Calculated properties

MnSnO3 (R3c) by HSE06 => calculated bandgap energy 2.0 eV
Pu2Ti2O5Se2 (I4/mmm, tetragonal) by HSE06 => calculated bandgap energy 0.0 eV
InSe3 (P1, triclinic) by HSE06 => calculated bandgap energy 1.4 eV
PuMg2As2 (P-3m1, trigonal) by HSE06 => calculated bandgap energy 0.0 eV